HSE12s predicts that the (110) surface of AuCu2Zn [Pmm2] (10.8 Å film) (remark: doubtful: it includes the strain energy of another functional's geometry) has a surface energy of 0.98 J/m². PBEsol predicts that Ru replacing Hf in HfWSi [Pnma, no. 62] (sublattice concentration 1/8) has a substitution energy of 2.24 eV. r2SCAN+SOC gives a neutral vacant Zn site in Pd₅Au₂Zn₂ [C2/m, no. 12] (pure-element reservoirs, 36-atom supercell) (remark: doubtful: it includes the strain energy of another functional's geometry) a formation energy of 2.15 eV. r²SCAN predicts that Sn replacing In in AuAg₂In [I4̄m2, no. 119] (sublattice concentration 1/8) has a mean distance from the doped site to its 12 nearest neighbours of 2.978 Å and a change in volume per atom of 0.371 %. HSE06 gives Y₃CoAl₃Sn₂ [P6̄2m, no. 189] (remark: doubtful: it includes the strain energy of another functional's geometry) a formation energy of -0.65 eV per atom. rVV10 predicts that a sheet of ZrS2 [R-3m] (2 layers) has a cleavage energy of 0.36 J/m². SevenNet-0 (machine-learned potential) predicts that Co₂Ni₂Cu₃ [Cm, no. 8] has a volume of 11.3 Å³ per atom. r²SCAN gives Rb substituting for Cs in CsKPdH4 [I-4m2] (1 in 4) a lattice constant a of 6.093 Å, a lattice constant c of 8.142 Å, a mean distance from the doped site to its 8 nearest neighbours of 2.916 Å and a change in volume per atom of -2.546 %. PBEsol gives MoPd₄ [R3̄m, no. 166] a volume of 14.6 Å³ per atom. r²SCAN gives Ta₂Ti [P6₃/mmc, no. 194] a volume of 17.9 Å³ per atom. PBEsol predicts that K2AuI5 [C2/m] has a volume of 41.0 Å³ per atom. AFQMC predicts that Ca₂SCl₂ [R3̄m, no. 166] has a cohesive energy of 4.494 eV/atom. r²SCAN gives a neutral Sc vacancy (site 2 of 3) in Sc5GaN6 [Pmmm] (48-atom cell, from the pure elements) a formation energy of 10.07 eV. r²SCAN predicts that the (001) BaAsF surface [Cmcm, no. 63] (4.3 Å thick film) has a work function of 3.50 eV. DD-RSH-CAM predicts that NaYO2 [C2/c] has a theoretical widest gap near the Fermi level of 7.707 eV and a theoretical gap between filled and empty levels of 7.707 eV. HSE06 gives RbSrSb [P4/nmm, no. 129] a theoretical band gap of 1.76 eV. r²SCAN gives the (100) BaCoSi₂ surface [Pmmn, no. 59] (9.7 Å thick film) a work function of 2.94 eV. PBEsol gives Ba₃NiRu₂Ir₃Sb₂As₄ [P1, no. 1] a volume of 21.7 Å³ per atom. r²SCAN predicts that YAgTe₂ [P3̄m1, no. 164] has a volume of 28.9 Å³ per atom. r²SCAN predicts that the (001) Ba₂GaSe surface [Cmcm, no. 63] (4.5 Å thick film) has a mean distance to the nearest neighbour of 2.939 Å, a distance between the film's outermost nuclei of 2.591 Å and a shortest distance between two atoms of 2.359 Å. PBEsol+D3 gives Sr substituting for Rb in RbK2Bi [Fm-3m] (1 in 8) (remark: doubtful) a net spin moment of the cell of 0.000 μB and a largest spin moment on one atom of 0.000 μB. PBEsol gives a neutral Al vacancy in In3AlSb4 [C2] (48-atom cell, from the pure elements) (remark: doubtful) a formation energy of 2.03 eV. HISS gives Ta2Nb2AsP7 [P1] an energy of mixing from TaNbAs4 and TaNbP4 in the Cm structure of 8.439 meV/atom. rVV10 gives RuPdPtO6 [P312] an energy of mixing from RuPd2O6 and RuPt2O6 in the P-31m structure of -3.068 meV/atom and a Poisson's ratio (Hill average) of 0.281. r2SCAN+rVV10 predicts that antimonselite (antimony selenide) has a theoretical band gap of 1.00 eV. Experiment gives Sb2Se3 (Pnma) a band gap of 1.15 eV. PBEsol predicts that a neutral Mg-on-Pt antisite (site 2 of 4) in MgPt₉Al₂ [P4/mmm, no. 123] (48-atom host supercell) has a density of states within about 0.4 eV of the Fermi level of 0.591 states/eV per atom. MS-PBEl predicts that V3CoGaSe8 [R3m] has a largest spin moment on one atom of 1.460 μB. r²SCAN gives the (112̄0) calcium zirconate surface [R3c, no. 161] (8.4 Å thick film) an electron affinity of 1.95 eV. PET-OMat-S+D3(BJ) (machine-learned potential) gives BiSbSe₃ [Pmn2₁, no. 31] a volume of 26.9 Å³ per atom. TM predicts that Sb replacing Bi in NiPtBi₂O₈ [P2/m, no. 10] (sublattice concentration 1/4) (remark: doubtful: it includes the strain energy of another functional's geometry) has a substitution energy of -2.17 eV. r2SCAN+rVV10 predicts that Mn replacing Nb (site 1 of 3) in Nb₅Mo [P4/mmm, no. 123] (sublattice concentration 1/20) has a substitution energy of 0.36 eV. optB88-vdW predicts that Bi replacing Co in HfCoSi [Pnma, no. 62] (sublattice concentration 1/8) (remark: doubtful: it includes the strain energy of another functional's geometry) has a substitution energy of 4.70 eV.